PBEsol ΔSCF on r2SCAN+rVV10 geometries gives a surface Ru atom (bonded to H and 9 Ru; level with the adsorbate-free surface's top heavy atom) beside the adsorbed product of the step SiMe3* → SiMe2* + Me* (earlier: SiMe3(NMe2) dissociates at its bond to NMe2) on bare Ru(0001) surface (surface coverage 0.99 nm⁻²) (remark: its lab check passed, but had no case like this; the product may have lower forms) a core-level Ru 3d5/2 binding energy (from the Fermi level, calibrated to one measured line) of 279.64 eV and a core-level Ru 3d5/2 binding-energy shift (relative to the substrate's own line) of -0.35 eV.